DFT results

formula, case, functional, remark, result
gaseous CH3Cl, name: chloromethane, ωB97M-V//ωB97X-D3(BJ), -, vertical ionisation energy (VIE) 11.26 eV; adiabatic ionisation potential (AIP) 11.11 eV
gaseous Cu(NEt2), name: (diethylamido)copper, PBE0-D3(BJ)//ωB97X-D3(BJ), not checked against measurements, vertical ionisation energy (VIE) 6.70 eV; adiabatic ionisation potential (AIP) 6.47 eV; vertical first electron affinity 0.74 eV; adiabatic electron affinity EA_ad 0.84 eV; negative-ion vertical detachment energy 0.92 eV
gaseous AsH2(SiMe3), name: (trimethylsilyl)arsine, r2SCAN-D4//ωB97X-D3(BJ), not checked against measurements, vertical ionisation energy (VIE) 8.78 eV; adiabatic ionisation potential (AIP) 8.07 eV
gaseous SbFBr, name: bromofluoroantimony, B2GP-PLYP-D3(BJ)//ωB97X-D3(BJ), not checked against measurements, vertical ionisation energy (VIE) 8.35 eV; adiabatic ionisation potential (AIP) 8.29 eV; vertical first electron affinity 1.43 eV